Calculated properties

r²SCAN on r²SCAN+rVV10 geometries gives a surface Mo atom (bonded to H and 10 Mo, and to Hf of the adsorbate; 0.1 Å above the adsorbate-free surface's top heavy atom) beside reacted HfCp2Me2 (split into C11H13Hf (on Mo) and CH3 (on Mo)) on clean Mo(110) surface (coverage 0.89 × 10¹⁴ cm⁻²) (remark: other products may be lower) a ground-state Bader charge of Mo of 0.10 e and a Bader charge of Mo with the core hole (hole charge included) of -0.34 e.